First-principles data

boron subphosphide (B$_{6}$P) (No. 166), electrons as charge carriers by r2SCAN with spin–orbit coupling => thermopower at 900 K for a doping level of 1e+18 cm⁻³ -638 μV K⁻¹, thermopower at 900 K for a doping level of 1e+19 cm⁻³ -440 μV K⁻¹, thermopower at 900 K for a doping level of 1e+20 cm⁻³ -248 μV K⁻¹, thermopower at 900 K for a doping level of 1e+21 cm⁻³ -99 μV K⁻¹
FeSn$_{2}$(CN)$_{6}$ (No. 147), positive charge carriers (holes) by r2SCAN with spin–orbit coupling => thermopower at 900 K for a doping level of 1e+18 cm⁻³ 826 μV K⁻¹, thermopower at 900 K for a doping level of 1e+19 cm⁻³ 627 μV K⁻¹, thermopower at 900 K for a doping level of 1e+20 cm⁻³ 429 μV K⁻¹, thermopower at 900 K for a doping level of 1e+21 cm⁻³ 234 μV K⁻¹
Ag$_{4}$CdGe$_{2}$S$_{7}$ (No. 9), positive charge carriers (holes) by HSE06 with spin–orbit coupling => thermopower at 900 K for a doping level of 1e+18 cm⁻³ 729 μV K⁻¹, thermopower at 900 K for a doping level of 1e+19 cm⁻³ 531 μV K⁻¹, thermopower at 900 K for a doping level of 1e+20 cm⁻³ 333 μV K⁻¹, thermopower at 900 K for a doping level of 1e+21 cm⁻³ 142 μV K⁻¹
MgCd$_{3}$Te$_{4}$ (No. 38), electrons as charge carriers by HSE06 with spin–orbit coupling => thermopower at 900 K for a doping level of 1e+18 cm⁻³ -374 μV K⁻¹, thermopower at 900 K for a doping level of 1e+19 cm⁻³ -189 μV K⁻¹, thermopower at 900 K for a doping level of 1e+20 cm⁻³ -68 μV K⁻¹
YMoN$_{3}$ (No. 15), electrons as charge carriers by r2SCAN with spin–orbit coupling => thermopower at 900 K for a doping level of 1e+18 cm⁻³ -798 μV K⁻¹, thermopower at 900 K for a doping level of 1e+19 cm⁻³ -600 μV K⁻¹, thermopower at 900 K for a doping level of 1e+20 cm⁻³ -402 μV K⁻¹, thermopower at 900 K for a doping level of 1e+21 cm⁻³ -209 μV K⁻¹
Sr$_{2}$TaN$_{3}$ (No. 36), positive charge carriers (holes) by HSE06 with spin–orbit coupling => thermopower at 900 K for a doping level of 1e+18 cm⁻³ 825 μV K⁻¹, thermopower at 900 K for a doping level of 1e+19 cm⁻³ 626 μV K⁻¹, thermopower at 900 K for a doping level of 1e+20 cm⁻³ 428 μV K⁻¹, thermopower at 900 K for a doping level of 1e+21 cm⁻³ 232 μV K⁻¹
SrAg2O2 (I41/amd), electrons by HSE06 with spin–orbit coupling => thermopower at 900 K for a doping level of 1e+18 cm⁻³ -637 μV K⁻¹, thermopower at 900 K for a doping level of 1e+19 cm⁻³ -439 μV K⁻¹, thermopower at 900 K for a doping level of 1e+20 cm⁻³ -244 μV K⁻¹, thermopower at 900 K for a doping level of 1e+21 cm⁻³ -88 μV K⁻¹
ZnP2 (Pna21), holes by r2SCAN with spin–orbit coupling => thermopower at 900 K for a doping level of 1e+18 cm⁻³ 770 μV K⁻¹, thermopower at 900 K for a doping level of 1e+19 cm⁻³ 572 μV K⁻¹, thermopower at 900 K for a doping level of 1e+20 cm⁻³ 376 μV K⁻¹, thermopower at 900 K for a doping level of 1e+21 cm⁻³ 194 μV K⁻¹
NdZnPO (R-3m), electrons by r2SCAN with spin–orbit coupling => thermopower at 900 K for a doping level of 1e+18 cm⁻³ -730 μV K⁻¹, thermopower at 900 K for a doping level of 1e+19 cm⁻³ -533 μV K⁻¹, thermopower at 900 K for a doping level of 1e+20 cm⁻³ -335 μV K⁻¹, thermopower at 900 K for a doping level of 1e+21 cm⁻³ -144 μV K⁻¹
SmMgTl (P-62m), electrons by DFT-HSE06 => thermopower at 900 K for a doping level of 1e+18 cm⁻³ -23 μV K⁻¹, thermopower at 900 K for a doping level of 1e+19 cm⁻³ -23 μV K⁻¹, thermopower at 900 K for a doping level of 1e+20 cm⁻³ -29 μV K⁻¹, thermopower at 900 K for a doping level of 1e+21 cm⁻³ -51 μV K⁻¹
WMoSe4 (P-6m2), electrons by r2SCAN with spin–orbit coupling (remark: The undoped crystal's own electrons and holes change the coefficient by 10 μV/K or more up to 10¹⁸ per cm³ at 900 K, and the second set's often at heavier doping and lower temperature too. Those values hang on the gap, and on giving electrons and holes the same relaxation time. r2SCAN usually makes a gap too narrow. HSE06 gives these bands a gap of 1.27 eV) => thermopower at 900 K for a doping level of 1e+18 cm⁻³ -469 μV K⁻¹, thermopower at 900 K for a doping level of 1e+19 cm⁻³ -543 μV K⁻¹, thermopower at 900 K for a doping level of 1e+20 cm⁻³ -351 μV K⁻¹, thermopower at 900 K for a doping level of 1e+21 cm⁻³ -161 μV K⁻¹
barium tungsten oxide (BaWO$_{4}$) (No. 63), electrons as charge carriers by r2SCAN with spin–orbit coupling => thermopower at 900 K for a doping level of 1e+18 cm⁻³ -679 μV K⁻¹, thermopower at 900 K for a doping level of 1e+19 cm⁻³ -482 μV K⁻¹, thermopower at 900 K for a doping level of 1e+20 cm⁻³ -294 μV K⁻¹, thermopower at 900 K for a doping level of 1e+21 cm⁻³ -147 μV K⁻¹
CuPtRhS$_{4}$ (No. 74), electrons as charge carriers by HSE06 with spin–orbit coupling => thermopower at 900 K for a doping level of 1e+18 cm⁻³ -673 μV K⁻¹, thermopower at 900 K for a doping level of 1e+19 cm⁻³ -487 μV K⁻¹, thermopower at 900 K for a doping level of 1e+20 cm⁻³ -293 μV K⁻¹, thermopower at 900 K for a doping level of 1e+21 cm⁻³ -124 μV K⁻¹
Mg14CdZnO16 (Pmmm), electrons by r2SCAN with spin–orbit coupling => thermopower at 900 K for a doping level of 1e+18 cm⁻³ -506 μV K⁻¹, thermopower at 900 K for a doping level of 1e+19 cm⁻³ -310 μV K⁻¹, thermopower at 900 K for a doping level of 1e+20 cm⁻³ -134 μV K⁻¹
Ag₆CrSiO₈ (No. 141), hole transport by r2SCAN with spin–orbit coupling (remark: The undoped crystal's own electrons and holes change the coefficient by 10 μV/K or more up to 10²⁰ per cm³ at 300 K, up to 10²⁰ at 600 K and up to 10²¹ at 900 K, and the second set's often at heavier doping and lower temperature too. Those values, of which some even have their sign reversed, hang on the gap, and on giving electrons and holes the same relaxation time. r2SCAN can close a real gap. HSE06 gives these bands a gap of 0.68 eV) => thermopower at 900 K for a doping level of 1e+18 cm⁻³ -64 μV K⁻¹, thermopower at 900 K for a doping level of 1e+19 cm⁻³ -63 μV K⁻¹, thermopower at 900 K for a doping level of 1e+20 cm⁻³ -43 μV K⁻¹, thermopower at 900 K for a doping level of 1e+21 cm⁻³ 47 μV K⁻¹
Ba$_{4}$Bi$_{2}$O$_{9}$ (No. 2), electrons as charge carriers by r2SCAN with spin–orbit coupling => thermopower at 900 K for a doping level of 1e+18 cm⁻³ -627 μV K⁻¹, thermopower at 900 K for a doping level of 1e+19 cm⁻³ -430 μV K⁻¹, thermopower at 900 K for a doping level of 1e+20 cm⁻³ -238 μV K⁻¹, thermopower at 900 K for a doping level of 1e+21 cm⁻³ -70 μV K⁻¹
HP3-silicon(IV) sulfide, electrons as charge carriers by HSE06 with spin–orbit coupling => thermopower at 900 K for a doping level of 1e+18 cm⁻³ -653 μV K⁻¹, thermopower at 900 K for a doping level of 1e+19 cm⁻³ -456 μV K⁻¹, thermopower at 900 K for a doping level of 1e+20 cm⁻³ -275 μV K⁻¹, thermopower at 900 K for a doping level of 1e+21 cm⁻³ -133 μV K⁻¹
La$_{2}$O$_{2}$(O$_{2}$) (No. 12), positive charge carriers (holes) by HSE06 with spin–orbit coupling => thermopower at 900 K for a doping level of 1e+18 cm⁻³ 836 μV K⁻¹, thermopower at 900 K for a doping level of 1e+19 cm⁻³ 638 μV K⁻¹, thermopower at 900 K for a doping level of 1e+20 cm⁻³ 440 μV K⁻¹, thermopower at 900 K for a doping level of 1e+21 cm⁻³ 246 μV K⁻¹
tetraboron carbide (B$_{4}$C) (No. 8), positive charge carriers (holes) by HSE06 with spin–orbit coupling => thermopower at 900 K for a doping level of 1e+18 cm⁻³ 603 μV K⁻¹, thermopower at 900 K for a doping level of 1e+19 cm⁻³ 406 μV K⁻¹, thermopower at 900 K for a doping level of 1e+20 cm⁻³ 226 μV K⁻¹, thermopower at 900 K for a doping level of 1e+21 cm⁻³ 132 μV K⁻¹
wurtzite InN (P63mc), holes by HSE06 with spin–orbit coupling => thermopower at 900 K for a doping level of 1e+18 cm⁻³ -95 μV K⁻¹, thermopower at 900 K for a doping level of 1e+19 cm⁻³ 519 μV K⁻¹, thermopower at 900 K for a doping level of 1e+20 cm⁻³ 360 μV K⁻¹, thermopower at 900 K for a doping level of 1e+21 cm⁻³ 175 μV K⁻¹
Tl2PbCr2O8 (R-3m), holes by HSE06 with spin–orbit coupling => thermopower at 900 K for a doping level of 1e+18 cm⁻³ 807 μV K⁻¹, thermopower at 900 K for a doping level of 1e+19 cm⁻³ 609 μV K⁻¹, thermopower at 900 K for a doping level of 1e+20 cm⁻³ 411 μV K⁻¹, thermopower at 900 K for a doping level of 1e+21 cm⁻³ 212 μV K⁻¹
lithium yttrium double tungstate (LiYW$_{2}$O$_{8}$) (No. 13), electrons as charge carriers by r2SCAN with spin–orbit coupling (remark: The electrons are so heavy that they may hop rather than move in bands, which the calculation assumes) => thermopower at 900 K for a doping level of 1e+18 cm⁻³ -813 μV K⁻¹, thermopower at 900 K for a doping level of 1e+19 cm⁻³ -615 μV K⁻¹, thermopower at 900 K for a doping level of 1e+20 cm⁻³ -416 μV K⁻¹, thermopower at 900 K for a doping level of 1e+21 cm⁻³ -216 μV K⁻¹
Ag$_{2}$PdSnF$_{8}$ (No. 2), electrons as charge carriers by HSE06 with spin–orbit coupling => thermopower at 900 K for a doping level of 1e+18 cm⁻³ -772 μV K⁻¹, thermopower at 900 K for a doping level of 1e+19 cm⁻³ -574 μV K⁻¹, thermopower at 900 K for a doping level of 1e+20 cm⁻³ -375 μV K⁻¹, thermopower at 900 K for a doping level of 1e+21 cm⁻³ -176 μV K⁻¹
2H-MoS2 (P63/mmc), holes by HSE06 with spin–orbit coupling => thermopower at 900 K for a doping level of 1e+18 cm⁻³ 591 μV K⁻¹, thermopower at 900 K for a doping level of 1e+19 cm⁻³ 395 μV K⁻¹, thermopower at 900 K for a doping level of 1e+20 cm⁻³ 206 μV K⁻¹, thermopower at 900 K for a doping level of 1e+21 cm⁻³ 78 μV K⁻¹